Simulation summary

AlxV1−xSb (x = 0.733) [No. 216], random substitutional alloy
functional: hybrid DFT (HSE06)
calculated bandgap energy: 0.91 eV

ordered MgSe0.5S0.5 [No. 166]
functional: DFT (r2SCAN)
calculated bandgap energy: 2.66 eV